Task: estimate the r2SCAN+rVV10 result for Rb2Ga2P2S9 (Pmn2_1, orthorhombic).
Answer: theoretical least direct gap 2.91 eV

Q: What does DFT-r2SCAN give for BaReO4 (I41/a)?
A: The Curie Weiss temperature is 0.56 K.

Task: estimate the DFT-r2SCAN result for Tl3SrCd2F9 (P-3m1).
Answer: electron density of states mass 1.3 m_e, effective density of conduction states at 300 K 3.8e+19 per cm³, distance to the next conduction band 0.69 eV, hole mass 4.4 m_e, hole density of states mass 6.3 m_e and effective density of valence states at 300 K 3.9e+20 per cm³

Q: What does r2SCAN+rVV10 give for C7H13BCl3NTi (P2_1, monoclinic)?
A: The field gradient Vzz (N) is 4.25 ×10²¹ V/m², the field gradient's asymmetry (N) is 0.70, the quadrupole coupling size (N) is 2.10 MHz, the highest NQR line (N) is 1.94 MHz, the field gradient Vzz (Ti) is -2.19 ×10²¹ V/m² and the field gradient's asymmetry (Ti) is 0.86.

Task: estimate the DFT-r2SCAN result for V5CrGa2 (I4/mmm, tetragonal).
Answer: states at the Fermi level per eV per atom of its element (V 3d) 0.74, states at the Fermi level per eV per atom of its element (Cr 3d) 0.35, states at the Fermi level per eV per atom of its element (Ga 4s) 0.012 and states at the Fermi level per eV per atom of its element (Ga 4p) 0.058

Task: estimate the r2SCAN+U result for NaAc3Mn2O9 (P-3m1, trigonal).
Answer: electron mass (in the ab plane) 1.1 m_e and electron mass (along c) 1.4 m_e

Task: estimate the DFT-r2SCAN result for SrPdZn (P-6m2, hexagonal).
Answer: formation energy -0.57 eV per atom

Q: What does DFT-r2SCAN give for CsLa(SO4)2 (P2_1/c, monoclinic)?
A: The elastic constant (C46) is -2.2 GPa.

Task: estimate the r2SCAN+U shifted to the HSE06 gap result for NiRuF6 (R-3, rhombohedral).
Answer: refractive index at 589 nm (across c) 1.76 and refractive index at 589 nm (along c) 1.79

Q: What does DFT-r2SCAN give for Sc2WO6 (P4_2/mnm, tetragonal)?
A: The distance to the next valence band is 0.24 eV.

Task: estimate the r2SCAN+U result for Ce4PuO10 (I4/mmm, tetragonal).
Answer: nearest neighbours (Pu–O) 2.34 Å and nearest neighbours (Ce–O) 2.35 Å

Task: estimate the DFT-r2SCAN result for Na4OIBr (I4mm, tetragonal).
Answer: electrons per atom (filled shells, O 2p) 5.4, band centre from the valence band top (filled shells, O 2p) -0.22 eV, electrons per atom (filled shells, I 5p) 5.7, band centre from the valence band top (filled shells, I 5p) -2.60 eV, electrons per atom (filled shells, Br 4p) 5.7 and band centre from the valence band top (filled shells, Br 4p) -2.90 eV